We ran DFT (r2SCAN) on La migration by the vacancy mechanism in MoSi2 (space group I4/mmm) (on Si's site, paired with a vacancy of Si) (remark: not checked against measurements; may not be converged with the cell's size) and found that its binding energy of the solute–vacancy pair (positive values mean binding) is 2.45 eV.
When an O atom (bonded to 3 In and 1 Zn at 2.00 to 2.26 Å) in amorphous In-Zn oxide (In:Zn = 1:1) (defect-free, quenched sample 5) is calculated with HSE06 on r²SCAN geometries (remark: such values missed their lab check; a learned potential made the glass), the ¹⁷O QCC (C_Q) is -2.22 MHz.
We ran r²SCAN molecular dynamics on one impact of a neutral 50 eV Ar atom on amorphous SiO2 with 1.4 free OH per nm² (incident at 55° from the normal, on a line that passes 1.36 Å from O 3.6 Å below the top and 1.60 Å from O 4.2 Å below the top, slab at 0 K, depths below the host's highest atom, negative above it) (remark: one trajectory, not a mean; a learned potential made the glass) and found that its depth of the impinging particle after 0.8 fs of simulation time is -2.67 Å, its depth of the impinging particle after 5 fs of simulation time is -2.29 Å, its depth of the impinging particle after 9.2 fs of simulation time is -1.92 Å, its depth of the impinging particle after 13.4 fs of simulation time is -1.55 Å, its depth of the impinging particle after 17.6 fs of simulation time is -1.19 Å and its depth of the impinging particle after 21.8 fs of simulation time is -0.83 Å.
When a Zn atom (bonded to 4 O; 3.79 Å from the defect) at an O vacancy (charge +2; the missing O was bonded to 4 Zn; nearest metals Zn at 2.1 Å, Zn at 2.4 Å, Zn at 2.5 Å, Zn at 2.5 Å and Zn at 3.0 Å) in amorphous Ga-Zn oxide (Ga:Zn = 1:5) is calculated with DFT (r2SCAN) (remark: not checked against measurements; a learned potential made the glass; without the cell's charged background, about 0.2 eV higher per unit of positive charge; with the core hole its sign may differ), the Zn 1s binding energy shift without final-state effects, relative to the Zn average in the defect-free film is 0.45 eV and the Zn 1s binding energy shift without final-state effects, relative to the same atom in the absence of the defect is -0.03 eV.
We ran DFT (r2SCAN) on a Ga atom (bonded to 4 O at 1.81 to 1.90 Å) (the 3rd highest in coupling of 3 such) in amorphous 1:4:1 indium-gallium-zinc oxide (defect-free, quenched sample 6) (remark: such values missed their lab check; a learned potential made the glass; the sign means little, as η is near 1) and found that its ⁷¹Ga quadrupolar coupling constant C_Q is -16.7 MHz and its asymmetry ηQ of the quadrupole coupling tensor is 0.94.
We ran RPBE on rescaled r²SCAN geometries on interstitial C in V2N (space group P-31m) (under 1 bar each of CH4 and H2, if no compound forms) (remark: not checked against measurements; the lowest interstitial has a host atom off its site, which may take a high barrier to reach; in the undisturbed crystal it would dissolve less, bind to vacancies more strongly and perhaps move faster; beyond the dilute limit, so only a formal value) and found that its base-10 logarithm of the solid solubility of carbon at 800 °C in atoms per matrix atom is 0.4.
When the Ru_Ga defect in CuAu-I ordered In₀.₅Ga₀.₅As (In and Ga in alternate (001) planes (the real alloy is mostly random), charge +1) is calculated with DFT (r2SCAN) (remark: such values missed their lab check, which had only other elements; one k-point can split like atoms by about 0.3 eV), the ΔEB(Ga 2p) w.r.t. perfect bulk (initial-state approx., 1 atom, 4.1 Å from defect center) is 0.19 eV, the average change in indium 3d binding energy from its perfect-crystal value for 2 atoms 4.1 Å from the defect center (initial-state approximation) is 0.21 eV, the average change in gallium 2p binding energy from its perfect-crystal value for 3 atoms 4.2 Å from the defect center (initial-state approximation) is 0.18 eV and the average change in indium 3d binding energy from its perfect-crystal value for 6 atoms 4.2 Å from the defect center (initial-state approximation) is 0.20 eV.
We ran DFT (r2SCAN) on a Ga atom (bonded to 5 O; to 4 O without the defect; 3.37 Å from the defect) at an O vacancy (charge +2; the missing O was bonded to 2 Ga and 1 Zn; nearest metals Zn at 1.5 Å, Ga at 2.1 Å, Ga at 2.9 Å, Zn at 3.1 Å and Ga at 3.3 Å) in amorphous Ga-Zn-O with Ga:Zn = 1:1 (remark: not checked against measurements; a learned potential made the glass; includes a lasting rearrangement of the glass; without the cell's charged background, about 0.2 eV higher per unit of positive charge; with the core hole its sign may differ) and found that its Ga 1s binding energy shift without final-state effects, relative to the Ga average in the defect-free film is -0.15 eV and its Ga 1s binding energy shift without final-state effects, relative to the same atom in the absence of the defect is 0.26 eV.
We ran r²SCAN ΔSCF on r²SCAN+rVV10 geometries on a surface O atom (bonded to H and Hf, and to Hf of the adsorbate; 0.1 Å above the adsorbate-free surface's top heavy atom) beside the adsorbed product of the step O-HfBr3* + H2O → O-HfBr2(OH)* + HBr (earlier: HfBr4 binds at O-H and loses Br as HBr) on HfO₂(1̄11) (monoclinic, hydroxylated, 2.3 terminal OH nm⁻² + 2.3 bridging OH nm⁻²) (coverage 0.76 per nm²) (remark: its lab check passed, but had no case like this; the product may have lower forms) and found that its binding energy offset of the oxygen 1s photoemission peak from the substrate's own peak is 1.92 eV and its initial-state contribution to the O 1s core-level shift relative to the substrate peak is 0.92 eV.
We ran DFT (r2SCAN) on interstitial H in amorphous In2O3 (180-atom sample no. 7, Fermi level at the conduction band minimum, against ½H2) (remark: a learned potential made the glass; the activation energy is too high, to judge by measurements) and found that its E_f + Em (lowest formation energy, long-range migration barrier), q = +1 is -0.44 eV.
We ran HSE06-D3(BJ)//r²SCAN+rVV10 on the reaction SiH2Cl* + H* → SiH2* + HCl(g) (elimination from an adsorbed fragment; the group's Cl leaves with the other site's H) at the two atoms of one dimer (Ge-SiH2Cl and Ge-H) on otherwise H-passivated Ge(001)-2×1 surface (2.56 nm² cell) (remark: not checked against measurements; a lower path may exist; the path's product lies well above the lowest) and found that its reverse barrier from the adsorbed products is 0.30 eV.
We ran ωB97M-V/SMD//B3LYP-D4 on the aqueous oxidation of the Si-Si bond of Si(OH)3-SiH2CH3 (a cluster model of carbon-doped silicon) by H2O2 (3 further explicit waters, etchant at 1 mol/L, multistep oxidation) (remark: this method missed its lab check) and found that its Gibbs free energy barrier at 25 °C (largest rise from the reactants or any preceding minimum) is 104.8 kJ/mol, its log10 of the reaction rate per bond in 1/s from the Eyring equation at 25 °C with 1 M etchant is -5.6 and its dilute-limit log k at 25 °C (k = second-order Eyring rate constant per bond in M⁻¹ s⁻¹) is -5.6.
When the band of the antisymmetric Ti-N stretch of N bonded to two C, Ir and Ti (mixed with the skeletal bend at N bonded to two C, Ir and Ti; one mode per cell) at the reacting site after the step Ti(NMe2)4 → Ti(NMe2)3* + NMe2* on Ir(111) with no preadsorbed species (1.0 nm² cell) is calculated with DFT-PBEsol (remark: not checked against measurements; the product may have lower forms), the surface-normal component of the infrared intensity per cell is 0.6 km/mol.
When a Zn atom (bonded to 4 O; 3.27 Å from the defect) at an O vacancy (charge 0; the missing O was bonded to 1 In and 2 Ga; nearest metals Ga at 1.5 Å, Ga at 1.6 Å, In at 2.3 Å, Zn at 2.9 Å and Zn at 2.9 Å) in amorphous 1:2:1 indium-gallium-zinc oxide is calculated with DFT (r2SCAN) (remark: not checked against measurements; a learned potential made the glass; with the core hole its sign may differ), the Zn 1s binding energy shift without final-state effects, relative to the Zn average in the defect-free film is 0.20 eV and the Zn 1s binding energy shift without final-state effects, relative to the same atom in the absence of the defect is -0.02 eV.
When SiH2Cl2 adsorbed on Si-terminated CoSi2(111) precovered with 3.4 (EtCp) per nm² (1.49 nm² cell) is calculated with r²SCAN+rVV10//rev-vdW-DF2 (remark: the same calculation in rev-vdW-DF2 missed its lab check on clean surfaces; the layer has a lower arrangement that the search missed), the energy of adsorption (negative = exothermic) is -0.41 eV.
We ran DFT (r2SCAN) on crystalline silicon (Fd-3m) with 7.7×10²⁰ cm⁻³ of beryllium impurities occupying 1.56% of the lattice sites (periodic array of neutral dopants, at the undoped r2SCAN lattice, no spin-orbit coupling) (remark: not checked against measurements) and found that its number of free holes per dopant atom is 2.
When a N3≡Si• dangling bond near the Si₃N₄/GaN(11̄00) interface (5.0 Å into the amorphous Si3N4 from interface 2) is calculated with hybrid DFT (HSE06) (remark: one site in one model; one charge is only metastable; this method missed its lab check), the (+1/0) charge transition level above the VBM of GaN is 3.59 eV, the (+1/-1) charge transition level above the VBM of GaN is 3.50 eV and the (0/-1) charge transition level above the VBM of GaN is 3.41 eV.
When transfer of a N(CH₃)₂ ligand from adsorbed Mo((CH₃)₃CN)2(N(CH₃)₂)2 to the Mo(321) surface, giving Mo((CH₃)₃CN)2(N(CH₃)₂)* + N(CH₃)₂*, with 16.2 B atoms per nm² already adsorbed (1.67 nm² cell) is calculated with r²SCAN+rVV10//rev-vdW-DF2 (remark: the same calculation in rev-vdW-DF2 missed its lab check on clean surfaces' barriers; an adsorbed state may be short-lived), the transition-state energy relative to the adsorbed reactant is 0.21 eV.
We ran ωB97M-V/SMD//B3LYP-D4 with no outer waters on the aqueous conversion of [WO3(C2H3NO2)]²⁻ (distorted trigonal bipyramidal, singlet, ligand bound by 1 O on N and 1 carbonyl O) to [WO3(C2H4NO2)(OH)]²⁻ (octahedral, singlet, ligand bound by 1 O on N and 1 carbonyl O, protonated at amide N) (balanced by liquid water; ligand, in any protonation state: acetohydroxamate) (remark: not checked against measurements) and found that its ΔG⦵ at 25 °C is 23.1 kJ/mol.
When the reaction N2H4 → NHNH2* + H* (dissociative adsorption) on 0.5 ML O/W(110) in the (2×1) phase with O in threefold hollows (1.13 nm² cell) is calculated with transition-state theory on rev-vdW-DF2//r²SCAN+rVV10 (remark: r2SCAN+rVV10 missed its lab check on barriers), the log10 k_ads→TS (k in s⁻¹) at 100 °C is 7.1, the log10 k_ads→TS (k in s⁻¹) at 200 °C is 8.3, the log10 k_ads→TS (k in s⁻¹) at 300 °C is 9.2 and the log10 k_ads→TS (k in s⁻¹) at 400 °C is 9.8.
When cation-codoped polar orthorhombic ZrO₂ containing La (6.25% of cation sites) and Ta (6.25% of cation sites) ((001) film at 0% biaxial strain, one quasi-random Zr28La2Ta2O64 cell, uniform polarization reversal with the polar and spacer layers swapping roles) is calculated with DFT-PBEsol (remark: not checked against measurements), the energy of the switched state relative to the initial state, with the dopant sites unchanged is -3.6 meV per formula unit and the spontaneous polarization Ps (half the switched charge along c) is 51.9 μC/cm².
When GaSb (F-43m) with Te on 3.12% of the Sb sites (5.5×10²⁰ cm⁻³) (periodic array of neutral dopants, at the undoped r2SCAN+rVV10 lattice, no spin-orbit coupling) is calculated with TASK on r²SCAN geometries (remark: not checked against measurements), the conduction valley offset ΔEL from the band edge (undoped host) is 0.225 eV, the doping-induced shift of the L valley relative to the conduction band edge is 0.005 eV, the energy of the conduction-band valley 0.81 of the way from the zone centre to X in the undoped crystal, measured from the conduction-band edge is 0.684 eV and the dopant-induced change in the offset from the band edge of the conduction valley at 0.81 of the Γ–X line is 0.013 eV.
We ran ωB97M-V/C-PCM//B3LYP-D4 on the transformation of HF plus Ti(OH)₃(NHTiF₃) into TiF₄ plus Ti(OH)₃(NH₂) under aqueous conditions (undissociated molecules at 1 mol/L in pure water, no explicit solvent) (remark: checked against only a few measurements) and found that its reaction Gibbs energy ΔrG at 25 °C is -97.8 kJ/mol.
We ran DFT-PBEsol on Pt on Co's site next to a vacancy of Co in hcp Co (space group P63/mmc) (in the lowest form on its migration path) (remark: a rival form or path lies close; the same calculation in RPBE missed its lab check) and found that its lowest principal value of the force dipole tensor (positive when it dilates the crystal) is 0.9 eV, its intermediate eigenvalue of the elastic dipole tensor (positive for lattice expansion) is 4.1 eV and its highest principal component of the elastic dipole tensor, P_max (positive for expansion of the host) is 4.7 eV.
When the reaction NMe2* + H* → HNMe2 (ligand's removal by adsorbed hydrogen; following HNMe2 → NMe2* + H*) on bare Ta(110) facet (1.23 nm² cell) is calculated with r²SCAN+rVV10, the q_Bader of the reacting N atom at the TS is -1.14 e and the q_Bader of the reacting H atom at the TS is -0.10 e.
When an In atom (bonded to 5 O; 3.48 Å from the defect) at an O vacancy (charge +2; the missing O was bonded to 3 Ga; nearest metals Ga at 2.2 Å, Ga at 2.6 Å, Ga at 2.9 Å, Ga at 3.1 Å and Ga at 3.1 Å) in amorphous In-Ga-O with In:Ga = 1:5 is calculated with DFT (r2SCAN) (remark: such values missed their lab check, which had only other elements; a learned potential made the glass), the quadrupole coupling constant C_Q of ¹¹⁵In is 106 MHz and the asymmetry ηQ of the quadrupole coupling tensor is 0.41.
We ran rev-vdW-DF2 on the reaction Al(dmap)Cl2* → AlCl2* + dmap* on Al-terminated Ni2Al3(10-11) (dmap: 1-dimethylamino-2-propoxide) (remark: this method missed its lab check; DFT didn't follow the whole path) and found that its transition-state energy relative to the adsorbed reactant is 1.16 eV and its ETS relative to the gas-phase reactant is -0.94 eV.
We ran r²SCAN+rVV10 on cation-codoped polar orthorhombic HfO₂ containing Mg (6.25% of cation sites) and Mo (6.25% of cation sites) (stress-free, one quasi-random Hf28Mg2Mo2O64 cell, uniform polarization reversal with oxygen crossing the cation planes, through Pbcm) and found that its average volume per cation in the transition-state structure is 32.09 Å³ and its computed VBM–CBM gap (at the transition state) is 2.14 eV.
When the gas-phase dissociative electron attachment e⁻ + MnCp(CO)(NH3) → Mn(CO)(NH3) + Cp⁻ is calculated with B2GP-PLYP-D3(BJ)//ωB97X-D3(BJ) (remark: not checked against measurements; a ground state's spin is unsure; spin-contaminated), the thermochemical reaction threshold ΔE(0 K) is 1.50 eV.
We ran r²SCAN on r²SCAN+rVV10 geometries on 2H-WSe₂ (space group P63/mmc) with P replacing 1% of the Se atoms (3.2×10²⁰ cm⁻³) (bulk layered crystal, periodic array of neutral dopants, at the undoped r2SCAN+rVV10 lattice, no spin-orbit coupling) (remark: not checked against measurements) and found that its distance of the Fermi level below the top of the valence band when as many holes are added to the undoped host's rigid bands is 0.200 eV and its rigid-band DOS at EF of the host at the same p-type carrier concentration is 2.5e+21 per eV per cm³.
When the band of the bend of OH bonded to Ga and In (mixed with the torsion of OH bonded to Si; bend of OH bonded to two Zn; the 3rd highest in wavenumber of 5 such; 2 modes per cell) at the reacting site after the step O-SiH2(NEt2)* + H2O → O-SiH2(OH)* + HNEt2 (earlier: SiH2(NEt2)2 binds at O-H and loses NEt2 as HNEt2) on amorphous InGaZnO₄ with 6.9 OH/nm² (1.2 nm² cell) is calculated with r²SCAN+rVV10 (remark: such values missed their lab check in r2SCAN+rVV10; one small patch, and a learned potential made the glass; the product may have lower forms), the ω_harm (lowest mode of the band) is 859 cm^-1, the upper end of the band's harmonic frequency range is 888 cm^-1, the harmonic frequency (E ⊥ surface) is 872 cm^-1 and the IR frequency in the harmonic approximation, with the E-field along the surface is 863 cm^-1.
When the recoil ejection of ZnF from the surface of fluorinated wurtzite ZnO(0001), with 5.6 bridging F per nm² (kick along the outward normal to the group ZnF as a whole with ligands that it shared with its neighbours, which has 3 Zn-O, 1 Zn-F and 2 F-Zn bonds to the surface and whose Zn lies 1.10 Å below the highest atom, 1.08 nm² cell at 0 K, one trajectory after a recoil of 6.233 eV, the departing fragment being the kicked atoms with any ligands that hung on them, less any that have broken away) is calculated with r²SCAN molecular dynamics (remark: may be off, as the trajectory didn't conserve energy well), the F_max, restoring force on the departing fragment is 3.71 eV/Å and the elevation gain of the outgoing fragment where the pull-back force peaks is 0.72 Å.